DFT results

Compound, Space group, System, Functional, Remark, Result
Ga-Zn-O in the amorphous phase (Ga:Zn at. ratio 1:1), -, "O atom (bonded to 2 Ga and 1 Zn; 3.83 Å from the defect) at interstitial H (charge -1; as H on metal; nearest metals Zn at 1.6 Å, Zn at 1.8 Å, Ga at 3.1 Å, Ga at 3.1 Å and Zn at 3.3 Å)", r2SCAN meta-GGA, such values missed their lab check; a learned potential made the glass; usually not the lowest form at this charge, quadrupole coupling C_Q of ¹⁷O 5.40 MHz; field-gradient asymmetry η 0.73
theta-aluminum oxide, -, "N–H defect pair (N_O–H_i), charge -1, spin 1/2, on the O site with 3 Al at a mean 1.83 Å, about Cs symmetry, nucleus: O with 3 Al at 1.78 Å, 2.93 Å from the atom with the most spin", r2SCAN on HSE06 geometries, this charge is never the stable one; in a test radical the isotropic part was over 25% off the all-electron value, isotropic ¹⁷O hyperfine coupling a -126 MHz; axial ¹⁷O hyperfine coupling b (A∥ = a + 2b) -8.91 MHz
cubic tungsten (W), Pm-3n, interstitial Mn diffusion, r2SCAN meta-GGA, not checked against measurements; activation energies built on it missed their lab check, migration barrier (in all three dimensions) 0.95 eV
α-cristobalite SiO2(101) slab with 4.9 single Si–OH groups per square nanometer of surface, -, "reaction O-Ti(OMe)3* + H2O → O-Ti(OH)(OMe)2* + MeOH (co-reactant's ligand exchange; following O-H* + Ti(OMe)4 → O-Ti(OMe)3* + MeOH; the grafted Ti is bonded to one O and one OH of the surface), 1.63 nm² cell", r2SCAN+rVV10, -, "Ti-O distance at the transition state (a bond that the reaction forms) 2.06 Å; H-O distance at the transition state (a bond that the reaction forms, shorter of two) 1.15 Å; H-O distance at the transition state (a bond that the reaction forms, longer of two) 1.42 Å; O-H distance at the transition state (a bond that the reaction breaks, shorter of two) 1.05 Å; O-H distance at the transition state (a bond that the reaction breaks, longer of two) 1.27 Å; Ti-O distance at the transition state (a bond that the reaction breaks) 2.08 Å"
MoF5 adsorbed on Si-terminated tetragonal MoSi2(112) precovered with 6.5 CH3 per nm², -, 1.24 nm² cell, r2SCAN+rVV10//rev-vdW-DF2, "the same calculation in rev-vdW-DF2 missed its lab check on clean surfaces; the surface itself rearranges; the layer rearranges into a higher form than its reference, and a lower one may exist; the layer has a lower arrangement that the search missed; may include a further rebuilding of the surface", adsorption energy (negative if bound) -1.80 eV; change in adsorption energy from the clean surface (positive if weaker) 1.61 eV
clean (110) surface of InAs, -, "reaction N (adatom) + As (top layer) → N (top layer) + As (adatom) (incorporation of an adatom), 1.57 nm² cell", r2SCAN+rVV10, not checked against measurements; includes a rearrangement of the surface, incorporation energy (negative if favourable) -0.17 eV
cubic molybdenum (Mo), Im-3m, "randomly distributed Zn_Mo substitutional defects, 3.0 per 100 lattice sites", r2SCAN on PBEsol geometries, -, rough share of the projected density of states at the Fermi level (on Mo) 99 %; rough share of the projected density of states at the Fermi level (on Zn) 1 %
fluorinated rutile SnO2(110) surface with F coverage of 9.3 nm⁻², -, "ligand transfer F* + HCl → Cl* + HF, which hands Cl to a top Sn atom (originally bonded to 5 O and 1 F), 1.29 nm² cell", rev-vdW-DF2//r2SCAN+rVV10, r2SCAN+rVV10 missed its lab check on barriers; sensitive to the slab's thickness, "activation barrier (from the adsorbed state) 0.84 eV; transition-state energy (relative to the separated reactants) 0.56 eV; reverse barrier (from the adsorbed products) 1.10 eV; overall barrier (largest rise from any state to a later one, desorption included) 0.84 eV"